DFT results

With SG4, we obtain for BiCs2LaSe4 [P2/m, No. 10] a theoretical smallest direct gap of 1.914 eV.
With HISS, we obtain for BiGa2Al3As6 [P3m1] (on the lattice of InGa2Al3As6) a theoretical smallest direct gap of 1.038 eV.
Calculations on Mg4SSe3 [Pm-3m] (at 12 GPa) with DD-PBE0 yield a theoretical smallest direct gap of 3.152 eV.
With HSE06 hybrid DFT, we obtain for Rb2TeO3 (rubidium tellurite) [P321, No. 150] (cell parameters taken from Cs2TeO3) a theoretical smallest direct gap of 4.879 eV.
Experiment gives unstrained AgInS2 (chalcopyrite, I-42d) a band gap of 1.87 eV (300 K). Calculations on tetragonal silver indium sulfide (uniaxial strain ε = +2% along [100]) with HSE06 hybrid DFT yield a theoretical smallest direct gap of 1.512 eV, an energy relative to the unstrained cell of 0.897 meV/atom and a uniaxial stress, positive in tension of 0.590 GPa.
With r2SCANh, we obtain for SiBr3 (hexabromodisilane) [R-3, No. 148] (at p = 1 GPa) a theoretical smallest direct gap of 5.408 eV.
Calculations on zinc-blende Si0.5Ge0.5 [F-43m, No. 216] ((110) biaxial strain, ε∥ = +2.4%, ε⊥ = 0) with TPSSh yield a theoretical smallest direct gap of 2.016 eV, an energy relative to the unstrained cell of 5.500 meV/atom and a mean in-plane stress, positive in tension of 4.781 GPa.
Calculations on InNbO4 (indium niobate) [P2/c, No. 13] (at p = 4 GPa) with DFT (PBEsol) yield a theoretical smallest direct gap of 3.458 eV.
With HSE06 hybrid DFT, we obtain for GeLi2SSe2 [Cmc21, No. 36] a theoretical smallest direct gap of 2.980 eV.
Calculations on GaAl2As3 [C222] (on the lattice of GaAl2P3) with DSH yield a theoretical smallest direct gap of 2.001 eV.
With optB86b-vdW, we obtain for SbScSnTe4 [R3m, No. 160] (under uniaxial strain of +2% in the [0001] direction, other dimensions fixed) a theoretical smallest direct gap of 0.532 eV.
With PBE0, we obtain for In3GaP3Sb [R3m] (+3% uniaxial strain along [1-100]) a theoretical smallest direct gap of 1.153 eV, an energy relative to the unstrained cell of 7.084 meV/atom and a uniaxial stress, positive in tension of 2.889 GPa.